Computed values

Task: estimate the r²SCAN+rVV10 on rescaled r²SCAN geometries result for a F interstitial defect in titanium silicide (Ti5Si3) (space group P63/mcm) (preferred site, F with 6 Ti nearest neighbors, HF as F source and H2 as by-product) (remark: not checked against measurements).
Answer: solution energy without ZPE correction -1.55 eV and heat of solution with the ZPE correction calculated in r2SCAN -1.62 eV